Simulation summary

Compound & System & Theory & Result \\
\hline
the gas-phase abstraction Mo((CH3)3CN)2(N(CH3)2)2 + CH3 → Mo((CH3)3CN)2(CH3NCH2)(N(CH3)2) + CH4 & - & ωB97X-D3(BJ) & length of the reacting C–H bond in the first reactant 1.10 Å; C-H Mayer BO (reacting bond, reactant 1) 0.95; Hirshfeld atomic charge on molybdenum in reactant 1 0.76 e; partial charge on the reacting carbon atom of the first reactant (Hirshfeld) -0.07 e \\
the transition state of the gas-phase abstraction Rh(C2H4)2(acac) + NH2 → Rh(CH3C(O)CHC(CH2)O)(C2H4)2 + NH3 & doublet path; acac: acetylacetonate & ωB97X-D3(BJ) & distance between the C and H atoms of the bond being broken 1.29 Å; Mayer bond order (MBO) of the C–H bond being broken 0.59; length of the developing nitrogen–hydrogen bond 1.31 Å; Mayer bond order of the forming N-H bond 0.48 \\
transition state for the gas-phase abstraction reaction SiCl(CH$_{3}$)$_{3}$ + CF$_{3}$ → SiCl(CH$_{2}$)(CH$_{3}$)$_{2}$ + CHF$_{3}$ & doublet reaction channel & ωB97X-D3(BJ) & distance between the C and H atoms of the bond being broken 1.31 Å; Mayer bond order (MBO) of the C–H bond being broken 0.58; length of the developing carbon–hydrogen bond 1.39 Å; Mayer bond order of the forming C-H bond 0.46 \\
the gas-phase abstraction Ti(CH3CH(CH3)O)4 + OH → Ti(CH3CH(CH2)O)(CH3CH(CH3)O)3 + H2O & - & ωB97X-D3(BJ) & length of the reacting C–H bond in the first reactant 1.10 Å; C-H Mayer BO (reacting bond, reactant 1) 0.96; Hirshfeld atomic charge on titanium in reactant 1 0.60 e; partial charge on the reacting carbon atom of the first reactant (Hirshfeld) -0.12 e \\